Simulation summary

We ran r²SCAN on Cs6MnO4 (P63mc) and found that its largest spin moment on one atom is 4.340 μB.